Simulation summary

the Y-Zn-Ga compound YZnGa (Imm2, orthorhombic) was studied in DFT (r2SCAN), where its quadrupole coupling size (Ga) equals 29.7 MHz and its highest NQR line (Ga) equals 14.8 MHz.
the Hf-Cu-Al compound HfCu7Al5 (Imm2, orthorhombic) was studied in DFT (r2SCAN), where its absorption of a small sphere in water (400 to 700 nm) equals 15 μm²/μm³ and its absorption of a small sphere in water (700 to 1350 nm) equals 4.5 μm²/μm³.
Within r²SCAN+U, BiNiV2O8 (bismuth nickel vanadium oxide) (P-3m1, trigonal) is found to have a magnetisation of 0.21 T.
the Hf-W-Ni compound Hf2WNi (P4/mmm, tetragonal) was studied in DFT (r2SCAN), where its states at Fermi level with spin-orbit coupling equals 0.81 per eV per atom and its cohesive energy with spin-orbit coupling equals 6.19 eV/atom.
Within DFT (r2SCAN), the 119Sn Mössbauer spectrum of Sr2Cu4SnSb3 (P-4m2) is found to have an isomer shift against CaSnO3 or SnO2 (Sn) of 2.30 mm/s, a quadrupole splitting (Sn) of 2.02 mm/s, a field gradient Vzz (Sn) of -24.4 ×10²¹ V/m² and a field gradient's asymmetry (Sn) of 0.00.
Within DFT (r2SCAN), Li2Mg3PaSe6 (lithium magnesium protactinium selenide) (C2/m, monoclinic) is found to have a volume of 21.7 Å³ per atom.
Within DFT (r2SCAN), Ca3Ag2Ge4 (C2/m) is found to have a mean Bader basin volume (Ca) of 14.5 Å³, a mean Bader basin volume (Ag) of 25.5 Å³ and a mean Bader basin volume (Ge) of 27.5 Å³.
the Sr-Ni-Ir compound Sr2Ni2Ir (C2/c, monoclinic) was studied in DFT (r2SCAN), where its nearest neighbours (Ni–Ni) equals 2.33 Å, its nearest neighbours (Ni–Ir) equals 2.39 Å and its nearest neighbours (Sr–Ni) equals 3.06 Å.